Computed values

formula, space group, case, theory, remark, result
CdSe, -, "film with its surfaces parallel to the (101̄0) planes, about 15 Å thick, with tellurium in place of the outermost selenium", PBE0@PBE, -, E_vac − E_CBM 4.0 eV
SnGeSi₂O₈, Pm, "substitutional Ta impurity at the Sn site, sublattice concentration 1/4", GGA-PBEsol, doubtful, energy of substitution -2.5 eV